DFT results

| compound | symmetry | functional | result |
|---|---|---|---|
| In$_6$PSb$_5$ | #21 | GGA-PBEsol | polycrystalline shear modulus in the Voigt-Reuss-Hill approximation 21.82 GPa; E$_{VRH}$ 56.48 GPa; ω$_{max}$(Γ) of the simulation cell 284.4 1/cm; Poisson's ratio ν$_H$ in the Hill approximation 0.294; empirical-model Hv 3.295 GPa; longitudinal wave speed c$_L$ in a polycrystal 3.659 km s⁻¹ |
| Y3RhAl3Sn2 | P-62m | MACE-MPA-0 (machine-learned potential) | polycrystalline shear modulus in the Voigt-Reuss-Hill approximation 49.62 GPa; E$_{VRH}$ 123.2 GPa; elastic stiffness c11 123.7 GPa; elastic stiffness c12 49.81 GPa; elastic stiffness c13 52.40 GPa; elastic stiffness c33 166.8 GPa |
| CGe$_3$Si$_6$ | #44 | GGA-PBEsol | polycrystalline shear modulus in the Voigt-Reuss-Hill approximation 61.00 GPa; E$_{VRH}$ 150.9 GPa; Poisson's ratio ν$_H$ in the Hill approximation 0.237; empirical-model Hv 9.211 GPa; longitudinal wave speed c$_L$ in a polycrystal 7.080 km s⁻¹; speed of sound (shear waves, polycrystal) 4.159 km s⁻¹ |
| CsRbNa$_2$S$_2$ | #99 | PET-MAD-S 1.6 (machine-learned potential) | polycrystalline shear modulus in the Voigt-Reuss-Hill approximation 12.28 GPa; E$_{VRH}$ 31.32 GPa; elastic stiffness c11 46.03 GPa; elastic stiffness c12 6.55 GPa; elastic stiffness c13 18.12 GPa; elastic stiffness c33 31.86 GPa |
| In2BP3 | I-4m2 | GGA-PBEsol | polycrystalline shear modulus in the Voigt-Reuss-Hill approximation 40.31 GPa; E$_{VRH}$ 104.6 GPa; elastic stiffness c11 141.4 GPa; elastic stiffness c12 40.14 GPa; elastic stiffness c13 65.38 GPa |
| Cu$_2$InGaSe$_2$S$_2$ | #42 | GGA-PBEsol | polycrystalline shear modulus in the Voigt-Reuss-Hill approximation 28.34 GPa; E$_{VRH}$ 75.40 GPa; ω$_{max}$(Γ) of the simulation cell 324.2 1/cm; energy relative to the composition-weighted average of Cu$_2$InGaS$_4$ and Cu$_2$InGaSe$_4$ in their I$\bar{4}$2m forms 6.848 meV atom⁻¹; Poisson's ratio ν$_H$ in the Hill approximation 0.330; longitudinal wave speed c$_L$ in a polycrystal 4.608 km s⁻¹ |
| Ba$_2$Bi$_2$O$_2$TeS$_2$ | #12 | GGA-PBEsol | polycrystalline shear modulus in the Voigt-Reuss-Hill approximation 19.76 GPa; E$_{VRH}$ 48.30 GPa; ω$_{max}$(Γ) of the simulation cell 546.9 1/cm; Poisson's ratio ν$_H$ in the Hill approximation 0.222; longitudinal wave speed c$_L$ in a polycrystal 2.936 km s⁻¹; speed of sound (shear waves, polycrystal) 1.755 km s⁻¹ |
| SrIrCoB$_2$ | #119 | HSE12s | polycrystalline shear modulus in the Voigt-Reuss-Hill approximation 73.25 GPa; E$_{VRH}$ 178.1 GPa; elastic stiffness c11 334.3 GPa; elastic stiffness c12 45.19 GPa; elastic stiffness c13 25.55 GPa; elastic stiffness c33 149.7 GPa |
| La$_5$TiAl$_2$C$_2$ | #139 | PET-MAD-S 1.6 (machine-learned potential) | polycrystalline shear modulus in the Voigt-Reuss-Hill approximation 38.75 GPa; E$_{VRH}$ 96.87 GPa; ω$_{max}$(Γ) of the simulation cell 501.4 1/cm; Poisson's ratio ν$_H$ in the Hill approximation 0.250; longitudinal wave speed c$_L$ in a polycrystal 4.660 km s⁻¹; speed of sound (shear waves, polycrystal) 2.691 km s⁻¹ |
| Al$_8$P$_4$As$_3$Sb | #156 | PET-MAD-S 1.6+D3(BJ) (machine-learned potential) | polycrystalline shear modulus in the Voigt-Reuss-Hill approximation 40.38 GPa; E$_{VRH}$ 102.4 GPa; elastic stiffness c11 130.3 GPa; elastic stiffness c12 51.19 GPa; elastic stiffness c13 35.23 GPa; elastic stiffness c33 159.1 GPa |
| VFe$_2$Ni$_9$ | #71 | MACE-MPA-0 (machine-learned potential) | polycrystalline shear modulus in the Voigt-Reuss-Hill approximation 96.40 GPa; E$_{VRH}$ 250.7 GPa; ω$_{max}$(Γ) of the simulation cell 249.6 1/cm; energy relative to the composition-weighted average of VNi$_3$ and FeNi$_3$ in their I4/mmm forms 11.14 meV atom⁻¹; Poisson's ratio ν$_H$ in the Hill approximation 0.300; longitudinal wave speed c$_L$ in a polycrystal 6.306 km s⁻¹ |
| Ru$_4$Ni$_2$AlIn$_5$ | #139 | MACE-MPA-0 (machine-learned potential) | polycrystalline shear modulus in the Voigt-Reuss-Hill approximation 63.28 GPa; E$_{VRH}$ 165.5 GPa; elastic stiffness c11 244.2 GPa; elastic stiffness c12 73.03 GPa; elastic stiffness c13 114.7 GPa; elastic stiffness c33 195.5 GPa |